DFT results

Crystal  System  Functional  Pt–Si internuclear separation for the new bond in the first-listed product [angstrom]  Mayer bond order of the new Pt-Si bond in the first product  Hirshfeld charge q(Pt) in the first product [e]  H-C distance (new bond, second product) [angstrom]  Mayer bond order of the second product's new hydrogen–carbon bond
the gas-phase silylation Pt(CH3)2(cod) + SiHCl3 → Pt(SiCl3)(CH3)(cod) + CH4  cod: 1,5-cyclooctadiene  ωB97X-D3(BJ)  2.28  0.94  0.26  1.10  1.00